Simulation summary

O vacancy close to the Si(001)/SiO$_{2}$ interface, in the amorphous SiO$_{2}$, 0.5 Å away from interface 1 | HSE06 (remark: one site in one model; one charge is only metastable; this method missed its lab check) | E$_{t}$ − E$_{v}$ (+2/0), Si -1.04 eV | E$_{t}$ − E$_{v}$ (+1/0), Si -2.27 eV